Simulation summary

DFT-r2SCAN run on tetragonal La3Mg2In in P4/mmm finished: resistivity–mean free path product along the worst axis = 21.5 ×10⁻¹⁶ Ω m², spin polarization P of the electric current = -5 %
DFT-r2SCAN run on tetragonal Zr2TiPt in P4/mmm finished: resistivity–mean free path product along the worst axis = 17.9 ×10⁻¹⁶ Ω m²